DFT results

[r2SCAN on HSE06 geometries] monoclinic ZrO2, Sc_Zr–Nb_Zr pair, charge +1, spin 1/2, about C1 symmetry, nucleus: Nb with 7 O at 1.87 to 2.32 Å, part of the defect, 4.27 Å from the atom with the most spin (remark: not checked against measurements; a lower, rearranged state exists): ⁹³Nb quadrupole coupling constant e²Qq/h = -58.9 MHz